According to LAK on r2SCAN geometries, an O atom (bonded to 1 In and 2 Ga; 3.14 Å from the defect) at an O vacancy holding one H (charge +1; as H on metal; the missing O was bonded to 1 In and 2 Ga; nearest metals Ga at 1.9 Å, In at 2.3 Å, Ga at 2.8 Å, In at 3.5 Å and In at 3.6 Å) in amorphous In-Ga oxide (In:Ga = 1:1) (remark: such values missed their lab check; a learned potential made the glass) has a nuclear quadrupole coupling constant C_Q of ¹⁷O of -5.48 MHz.
According to ωB97M-V/C-PCM//B3LYP-D4 with no outer waters, the reduction of [SnCl₂(OH)₂(H₂O)₂] to [SnCl₂(H₂O)] in aqueous solution, taking up 2 H⁺ and 2 e⁻ and releasing 3 H₂O (remark: the same calculation in ωB97M-V/SMD missed its lab check) has a standard reduction potential vs. SHE of 0.42 V.
At the r2SCAN with half a core hole level, an O atom (of a hydroxyl; neighbours In at 2.15 Å (which has 6 O), In at 2.17 Å (5 O), In at 2.40 Å (6 O); H at 0.994 Å; 0.99 Å from the defect) at interstitial H (charge +1; as a hydroxyl; nearest metals In at 2.6 Å, Ga at 2.6 Å, In at 2.7 Å, In at 3.1 Å and In at 3.2 Å) in amorphous In-Ga-Zn oxide (In:Ga:Zn = 2:1:3) (1 eV broadening, energy scale calibrated to ZnO's measured peak) (remark: not checked against measurements; a learned potential made the glass; includes a lasting rearrangement of the glass) shows an O K-edge σ_abs at peak 1 of 3 of 0.62 Mb, an oxygen K-edge photoabsorption cross section at peak 2 of 3 of 0.69 Mb and an O K-edge absorption cross section at the 3rd of 3 peaks of 1.50 Mb.
According to HSE06 hybrid DFT, Y-site Cu in cubic Y₂O₃ (Ia3̄) (Y site, CN = 6 (O), d_avg = 2.28 Å, M = 1 μB (q = +1), 2 μB (q = 0), metastable at q = 0) (remark: such energies were too low in their lab check) has a vertical photoluminescence energy for electron capture at charge +1 of 3.32 eV.